{"formula": "Ag2InBr5", "sg": "Cmcm", "xc": "SOGGA", "remark": "doubtful: it includes the strain energy of another functional's geometry", "formation energy [eV/atom]": -0.6}